Simulation summary

Formula; Symmetry; experiment; Functional; DMC atomization energy per atom [eV atom⁻¹]
NaSb3O4I2; Amm2; -; diffusion Monte Carlo on cohesion (with LDA's fixed nodes); 3.50
Al₅Sb₃Te₃; Pmm2; -; diffusion Monte Carlo on cohesion (with LDA's fixed nodes); 3.41
Sc4Zr3O12; P-1; -; diffusion Monte Carlo on cohesion (with LDA's fixed nodes); 7.36
AlScO₃ perovskite; Pnma; -; diffusion Monte Carlo on cohesion (with LDA's fixed nodes); 6.70
Al₂Se₃; Cc; Al2Se3 (phase not stated): cohesive energy = 3.93 eV per atom (heats of formation); diffusion Monte Carlo on cohesion (with LDA's fixed nodes); 4.02
SiI2Cl; C2/m; -; diffusion Monte Carlo on cohesion (with LDA's fixed nodes); 2.89
Li2S; P63/mmc; Li2S (Fm-3m): cohesive energy = 3.59 eV per atom (heats of formation); diffusion Monte Carlo on cohesion (with LDA's fixed nodes); 3.46
NaSi; C2/c; -; diffusion Monte Carlo on cohesion (with LDA's fixed nodes); 2.91
RbScHBP2O9; P-1; -; diffusion Monte Carlo on cohesion (with LDA's fixed nodes); 5.67
sinoite (Si₂ON₂); -; -; diffusion Monte Carlo on cohesion (with LDA's fixed nodes); 6.25
Al₂Ca₃P₄; C2/c; -; diffusion Monte Carlo on cohesion (with LDA's fixed nodes); 4.03
PH4Br; P4/nmm; -; diffusion Monte Carlo on cohesion (with LDA's fixed nodes); 2.60
orthorhombic MgSiN2; Pna21; -; diffusion Monte Carlo on cohesion (with LDA's fixed nodes); 5.34
Mg₂CaN₂; P3̄m1; -; diffusion Monte Carlo on cohesion (with LDA's fixed nodes); 3.89
high-temperature clinoenstatite (MgSiO₃); -; -; diffusion Monte Carlo on cohesion (with LDA's fixed nodes); 6.05
β-Li3PO4; Pmn21; -; diffusion Monte Carlo on cohesion (with LDA's fixed nodes); 5.07